Simulation summary

crystal; symmetry; case; functional; result
Cd2Au2YMg; #164; +1% biaxial strain in the (0001) plane; MS-PBEl; volume 21.4 Å3/atom
B2CS; #122; -; DFT (LDA); heat of formation -0.28 eV atom⁻¹